* rutile O2Ti, defect pair of a F-for-O substitution and an Al-for-Ti substitution (FO–AlTi), charge +1, spin 1/2, about C1 symmetry, nucleus: F with 1 Al at 1.92 Å and 2 Ti at 2.16 to 2.21 Å, part of the defect, 2.78 Å from the atom with the most spin: HSE06 hybrid DFT (remark: in a test radical the isotropic part was over 25% off the all-electron value) principal ¹⁹F hyperfine value (smallest in size) -4.69 MHz, principal ¹⁹F hyperfine value (middle in size) -9.35 MHz, principal ¹⁹F hyperfine value (largest in size) -10.1 MHz, core-polarization part of the isotropic ¹⁹F hyperfine coupling 0.76 MHz
* rutile O2Sn [P4_2/mnm], defect pair of a F-for-O substitution and an Al-for-Sn substitution (FO–AlSn), charge +1, spin 1/2, about Cs symmetry, nucleus: F with 2 Sn at 2.18 to 2.19 Å and 1 Al at 2.21 Å, part of the defect, 2.98 Å from the atom with the most spin: HSE06 hybrid DFT (remark: in a test radical the isotropic part was over 25% off the all-electron value) principal ¹⁹F hyperfine value (smallest in size) -3.44 MHz, principal ¹⁹F hyperfine value (middle in size) -7.65 MHz, principal ¹⁹F hyperfine value (largest in size) -8.12 MHz, core-polarization part of the isotropic ¹⁹F hyperfine coupling 0.78 MHz